Computed values

Compound & System & Functional & Remark & Result \\
\hline
gas-phase reaction Ru(chd)(CO)2 + cyclo[NHSiH2NHSiH2] → RuH(cyclo[NSiH2NHSiH2])(chd)(CO)2 & second reactant: a molecular model of a silazane ring of two Si; surface modeled: silicon nitride; chd: 1,3-cyclohexadiene & PW6B95-D3(BJ)//ωB97X-D3(BJ) & not checked against measurements; the pair has a much lower bound form, so the molecule may stay on the site instead; a structure keeps a stray imaginary mode & ΔH of reaction at 298 K 25.0 kJ mol⁻¹ \\
an antiparallel bilayer of CdI2-type ZnBr2 on HfSe2 in AbC AcB stacking & sites lettered from the bottom, anions in capitals, strained to a common lattice & rev-vdW-DF2 & not checked against measurements; sensitive to the choice of valence shells & vdW gap d_vdW (atomic plane to atomic plane) 3.156 Å \\
diamond cubic silicon & gallium at a substitutional site paired with gold at a substitutional site (Ga_Si–Au_Si), charge -1, spin 1/2, about Cs symmetry, nucleus: Si with 3 Si at 2.32 to 2.37 Å and 1 Au at 2.39 Å, with the most spin, mean of 2 alike & DD-PBE0 on HSE06 geometries & - & atomic spin population (Voronoi partitioning) 0.173 electrons \\
lone NO molecule on substrate-free graphene with a C6 ring vacancy whose 6 perimeter carbon sites are occupied by oxygen & in its physisorption well on the way out & rev-vdW-DF2 on r²SCAN+rVV10 geometries & - & total magnetic moment 1 Bohr magnetons \\